Simulation summary

| Crystal | Space group | Functional | Remark | Result |
|---|---|---|---|---|
| Y5CuAu4 | P4/mmm | r2SCAN meta-GGA | metallic, and in good metals electrons carry most of the heat | B/G 2.58; longitudinal sound velocity 3.79 km/s; shear wave velocity 1.92 km/s; mean sound velocity vm 2.15 km/s; Debye temperature θD 226 K; minimum lattice thermal conductivity 0.53 W m⁻¹ K⁻¹ |
| La3Zn2Ga4 | C2/m | r2SCAN meta-GGA | - | La 5d orbital occupancy per atom 2.1; occupied La 5d band centre relative to EF -1.76 eV; La 4f orbital occupancy per atom 0.1; occupied La 4f band centre relative to EF -1.23 eV; Zn 3d orbital occupancy per atom 9.9; occupied Zn 3d band centre relative to EF -7.23 eV |
| FrBeCl3 | C2/m | r2SCAN+rVV10 | - | hull distance 0.0 meV/atom; density 3.92 g/cm³; DFT+SOC formation energy -2.019 eV atom⁻¹ |
| Zr2Cr3Ru | Cmcm | r2SCAN meta-GGA | - | Zr magnetic moment -0.18 μB; Ru magnetic moment 0.03 μB |
| Eu6CrSi2S14 | P3 | r2SCAN meta-GGA | - | Eu 5d orbital occupancy per atom 1.7; Eu 4f orbital occupancy per atom 6.5; occupied Eu 4f band centre relative to EF -0.76 eV; Cr 3d orbital occupancy per atom 4.7; occupied Cr 3d band centre relative to EF -2.08 eV; Si 3p orbital occupancy per atom 2.1 |
| SrCu2Ga5 | Immm | r2SCAN meta-GGA | - | Cu NQCC (absolute value) 5.92 MHz; highest pure quadrupole resonance frequency of copper 3.01 MHz |
| W2RuB2 | Pnnm | r2SCAN meta-GGA | - | distance between nearest boron atoms 1.86 Å; nearest-neighbour Ru–B distance 2.18 Å; nearest-neighbour W–B distance 2.29 Å |
| Mg6RhCu2 | P-3m1 | r2SCAN meta-GGA | - | resistivity–mean free path product along the worst axis 11.7 ×10⁻¹⁶ Ω m² |
| Rh3Pt4 | Immm | r2SCAN meta-GGA | - | heat of formation 0.0 eV atom⁻¹ |
| CsTaS3 | Pnma | r2SCAN+rVV10 | - | electron DOS effective mass 2.6 m₀; Nc at 300 K 1e+20 cm^-3; energy separation to the next conduction band 0.00 eV; effective mass of holes 2.5 m₀; valence-band density-of-states effective mass 3.9 m₀; effective density of states for holes at T = 300 K 1.9e+20 cm^-3 |
| La2WO6 | C2/c | r2SCAN meta-GGA | - | cohesive energy with SOC 6.86 eV atom⁻¹ |
| TlLuSe2 | R-3m | r2SCAN+rVV10 shifted to the HSE06 gap | - | computed energy difference ΔE (absorption onset minus band gap) 1.53 eV; lowest photon energy with direct absorption coefficient α_dir ≥ 10 μm⁻¹ 3.43 eV; α_direct at λ = 589 nm 0.00 per μm; ideal PCE at 0.5 μm absorber thickness (direct transitions only) 2.8 % |
| Sc2Mg2Cu2AuZn | P-4m2 | r2SCAN meta-GGA | - | Zn 3d orbital occupancy per atom 10; occupied Zn 3d band centre relative to EF -7.40 eV |
| Ba2(OH)2IBr | P3m1 | r2SCAN+SOC | - | spin-orbit-induced spin splitting in the valence band 0.00 meV; conduction-electron spin splitting 0.00 meV |
| Y8RhIn3 | P63mc | r2SCAN meta-GGA | - | atomic volume 28 Å^3/atom |
| Y3Ag5Zn6 | Immm | r2SCAN meta-GGA | - | reflectance at 450 nm 58 %; reflectance at 550 nm 64 %; reflectance at 633 nm 69 %; reflectance at 650 nm 71 % |
| ZnV4(PO4)6 | P-1 | r2SCAN+U | - | stiffness coefficient c24 17.9 GPa; stiffness coefficient c25 -5.4 GPa; stiffness coefficient c26 -6.3 GPa; stiffness coefficient c34 13.9 GPa; stiffness coefficient c35 -0.2 GPa; stiffness coefficient c36 -6.8 GPa |
| YSc2Pd4Al | R-3m | r2SCAN meta-GGA | - | resistivity–mean free path product along the worst axis 17.6 ×10⁻¹⁶ Ω m² |
| La2Cu3AlGe4 | P-4m2 | r2SCAN meta-GGA | - | bulk elastic modulus 96 GPa |
| K2PaPuO6 | P4/mmm | r2SCAN+U | - | magnitude of ms(Pu) with SOC 2.59 μB |
| Ba2InAsTe5 | Cmc2_1 | r2SCAN+rVV10 | - | band gap pressure coefficient 15.0 meV/GPa; computed derivative of the band gap with respect to ln V -0.51 eV; computed derivative of the smallest direct gap with respect to ln V 0.21 eV; hydrostatic bulk modulus 33.9 GPa |
| FeNp2N3 | Immm | r2SCAN meta-GGA | - | nearest-neighbour Fe–N distance 1.87 Å; nearest-neighbour Np–N distance 2.32 Å |
| CsWF7 (cesium heptafluorotungstate(VI)) | Pa-3 | r2SCAN shifted to the HSE06 gap | - | n(0) 1.56; high-frequency relative permittivity 2.44; n(589 nm) 1.58; Abbe number 56; lowest photon energy with direct absorption coefficient α_dir ≥ 1 μm⁻¹ 6.47 eV; computed energy difference ΔE (absorption onset minus band gap) 0.01 eV |
| Bi3O4F | C2/c | r2SCAN meta-GGA | - | Bi 6s orbital occupancy per atom 1.7; Bi 6s-band center vs. VBM (occupied states) -8.23 eV; Bi 6p orbital occupancy per atom 1.4; Bi 6p-band center vs. VBM (occupied states) -3.54 eV; O 2p orbital occupancy per atom 5.0; O 2p-band center vs. VBM (occupied states) -2.54 eV |
| Ca2IrPdN | P4/mmm | r2SCAN meta-GGA | - | plasma frequency 4.61 eV; square root of the mean-square Fermi velocity 6.81 ×10⁵ m/s; interconnect figure of merit ρλ 16.5 ×10⁻¹⁶ Ω m²; minimum plasma frequency 2.68 eV; ωp,max 7.03 eV; product of resistivity and electron mean free path along the most favourable axis 7.65 ×10⁻¹⁶ Ω m² |
| Pd3AgZn12 | P4/mmm | r2SCAN meta-GGA | - | nearest-neighbour Pd–Zn distance 2.69 Å; distance between nearest zinc atoms 2.69 Å; nearest-neighbour Ag–Zn distance 2.71 Å |
| ZrFe4As2 | P4_2/mnm | r2SCAN meta-GGA | - | avg. Bader charge (Zr) 1.61 e; avg. Bader charge (Fe) 0.19 e; avg. Bader charge (As) -1.18 e |
| LaZnSi | Pmmm | r2SCAN meta-GGA | - | reflectance at 450 nm 46 %; reflectance at 550 nm 46 %; reflectance at 633 nm 45 %; reflectance at 650 nm 45 % |
| Rb6AtCl5 | C2/m | r2SCAN+rVV10 | - | electron DOS effective mass 0.40 m₀; Nc at 300 K 6.3e+18 cm^-3; energy separation to the next conduction band 1.83 eV; effective mass of holes 15 m₀; valence-band density-of-states effective mass 9.9 m₀; effective density of states for holes at T = 300 K 7.8e+20 cm^-3 |
| Li8OsO6 | P-1 | r2SCAN meta-GGA | - | magnitude of ms(Os) with SOC 0.94 μB |
| CaBi2(O2)(PO4)2 | Fdd2 | r2SCAN meta-GGA | - | distance between nearest oxygen atoms 1.45 Å; nearest-neighbour P–O distance 1.53 Å; nearest-neighbour Bi–O distance 2.22 Å; nearest-neighbour Ca–O distance 2.30 Å |
| NaInCl3 | R3 | r2SCAN+rVV10 | - | electron DOS effective mass 4.2 m₀; Nc at 300 K 2.2e+20 cm^-3; energy separation to the next conduction band 1.41 eV; effective mass of holes 3.9 m₀; valence-band density-of-states effective mass 10 m₀; effective density of states for holes at T = 300 K 8.3e+20 cm^-3 |